Within r2SCAN+rVV10, a freestanding sheet of SnBiSbTe$_{4}$ (C2/m, no. 12) (1-layer-thick film) is found to have an average electron effective mass of 0.13 m0.
Within PBEsol+D3(BJ), Cs3Mg3BrCl8 (Cm) is found to have an average electron effective mass of 0.42 m0.
Within PBE+D3(BJ), In$_{4}$Te$_{2}$SeS (Pm, no. 6) is found to have an average electron effective mass of 0.08 m0.
In8TeSeS6 (Cm) was studied in GGA-PBE, where its average electron effective mass equals 0.44 m0.
Within GGA-PBE, Zn$_{4}$Cd$_{4}$S$_{4}$Se$_{3}$Te (Pm, no. 6) is found to have an average electron effective mass of 0.09 m0.
Within DFT-LDA, a freestanding sheet of PbSnS$_{2}$ (P2$_{1}$/m, no. 11) (2-layer stack) (remark: doubtful) is found to have an average electron effective mass of 0.19 m0.
Within GGA-PBEsol, SnGe2N4 (P21/m) is found to have an average electron effective mass of 0.16 m0.
Within r2SCAN+D4, Ga4TeSeS2 (P3m1) is found to have an average electron effective mass of 0.20 m0.
HfGe$_{5}$N$_{4}$O$_{6}$ (Cm, no. 8) was studied in GGA-PBE, where its average electron effective mass equals 0.25 m0.
Within r²SCAN, a sheet of CdTeMoO6 (P-421m) (2 layers) is found to have an average electron effective mass of 1.13 m0.
Mo$_{2}$SSe$_{2}$Te (P2$_{1}$/m, no. 11) was studied in r2SCAN+D3(BJ), where its average electron effective mass equals 0.67 m0.
Within GGA-PBE, Sc5InN6 (C2/m) is found to have an average electron effective mass of 0.32 m0.
Within r2SCAN+D3(BJ), a freestanding sheet of BiSb$_{5}$Te$_{9}$ (Cm, no. 8) (2-layer stack) is found to have an average electron effective mass of 0.10 m0.
InGaSTe (C2, no. 5) was studied in GGA-PBE, where its average electron effective mass equals 0.53 m0.
Within GGA-PBEsol, Cd$_{2}$ZnTe$_{3}$ (Cmc2$_{1}$, no. 36) is found to have an average electron effective mass of 0.07 m0.
Within GGA-PBEsol, ZrGe$_{2}$SiO$_{8}$ (Pm, no. 6) is found to have an average electron effective mass of 0.47 m0.